First-principles data

We ran WC on an isolated sheet of AsI3 (arsenous iodide) (ε_biax = +0.5% in plane) and found that its calculated band gap is 2.24 eV.
When Pt2GeSi (P4/mmm) is calculated with AM05, the calculated band gap is 0.00 eV.